Calculated properties

At the DFT (PBE) level, the F6Rb2Si (110) surface [Fm-3m] (9.2 Å thick) shows a surface energy of 0.17 J/m².
According to DFT (LDA), the CdO2Zn (010) surface [Pmn2_1] (18.3 Å thick) (remark: doubtful: it includes the strain energy of another functional's geometry) has a surface energy of 2.35 J/m².
Experiment gives O2Si (amorphous, fused silica) a mean surface energy of 0.3 J/m² (approximate, solid-vapour). At the r²SCAN+D4 level, the alpha-cristobalite O2Si (001) surface [P4_12_12] (10.7 Å thick) (remark: doubtful: it includes the strain energy of another functional's geometry) shows a surface energy of 2.21 J/m².
At the rev-vdW-DF2 level, the CdPbSSe (11-20) surface [R3m] (10.6 Å thick) (remark: doubtful: it includes the strain energy of another functional's geometry) shows a surface energy of 0.40 J/m².
At the DFT (PBE) level, the AlMg (001) surface [P2/m] (15.1 Å thick) (remark: doubtful: it includes the strain energy of another functional's geometry) shows a surface energy of 0.58 J/m².
At the WC level, the AuPtTi2 (110) surface [P4/mmm] (6.0 Å thick) (remark: doubtful: it includes the strain energy of another functional's geometry) shows a surface energy of 2.06 J/m².
At the DFT (PBEsol) level, the CsCl-type AlNi (110) surface (6.1 Å thick) shows a surface energy of 1.82 J/m².
At the Tersoff (force field) level, the CSi3 (100) surface [Fmm2] (10.2 Å thick) shows a surface energy of 1.55 J/m².
At the DFT (PBEsol) level, the S2Sn (001) surface [Fd-3m] (5.2 Å thick) shows a surface energy of 0.38 J/m².
According to DFT (PBE), the (001) surface of HfNb2CN2 [Immm] (9.4 Å film) (remark: doubtful: it includes the strain energy of another functional's geometry) has a surface energy of 1.96 J/m².
According to DFT (PBE), the (100) surface of marcasite-type RuAs2 [Pnnm] (13.6 Å film) (remark: doubtful: it includes the strain energy of another functional's geometry) has a surface energy of 1.98 J/m².
According to DFT (PBE), the BiF2N2V (010) surface [Cmmm] (11.3 Å thick) has a surface energy of 0.17 J/m².